[PBEsol] Ti2VGa intermetallic in No. 63, (110) surface: surface energy = 2.0 J/m²
[r2SCAN] Fe6Pd intermetallic in No. 129: energy of formation = 0.0 eV per atom
[r2SCAN] chromium technetium manganese hydride (Cr4TcMn5H10) in No. 123: density = 6.76 g/cm³, cohesive energy = 2.99 eV/atom, states at Fermi level = 0.312 per eV per atom
[r2SCAN] strontium tin niobium nitride (SrSnNbN3) in No. 33: volume = 18 Å³ per atom
[r2SCAN] GeO2(110) surface in No. 87: ionization potential = 8.8 eV
[r2SCAN] Li3Pd2Ga4 intermetallic in No. 164: volume = 14 Å³ per atom
[r2SCAN+rVV10] MgZrSe3 in Fddd: density = 4.86 g/cm³, energy above competing phases = 43 meV/atom, cohesive energy = 4.67 eV/atom
[r2SCAN+rVV10] zinc tin phosphide (Zn3Sn3P4) in No. 160: density = 5.37 g/cm³, energy above competing phases = 124 meV/atom, cohesive energy = 3.06 eV/atom, states at Fermi level = 0.17 per eV per atom
[r2SCAN] La8CoFe3Ti4Si4N12 in No. 111: energy of formation = -1.3 eV per atom
[r2SCAN] HfNiGe in Pnma: energy of formation = -0.8 eV per atom
[r2SCAN] FePd2Be3 intermetallic in No. 123 (remark: the magnetic order is undecided): largest atomic moment = 2.49 μB, magnetisation = 0.41 T, size of the spin polarisation at Fermi level = 1 %, lead of parallel spins over the best other order = 3 meV per magnetic atom
[r2SCAN+rVV10] MgZrSnO4 in C2/m: energy of formation = -2.8 eV per atom
[r2SCAN+U] MnFeF5 in C2/c: gain of a spin spiral over the lowest collinear order = 1.4 meV per magnetic atom, twist of the spin spiral = 252 ° per nm, period of the spin spiral = 14 Å, angle from collinear of the spiral's nearest spins that turn = 47 °
[r2SCAN+rVV10] yttrium vanadium telluride (Y2VTe5) in No. 2 (remark: the magnetic order is undecided): largest atomic moment = 1.73 μB, magnetisation = 0.07 T, size of the spin polarisation at Fermi level = 1 %, lead of parallel spins over the best other order = 0.0 meV per magnetic atom
[r2SCAN] calcium titanium oxide (Ca2TiO4) in No. 55, (011) surface: surface energy = 1.1 J/m²
[r2SCAN] B20 FeGe in P213, (100) surface: surface energy = 1.2 J/m²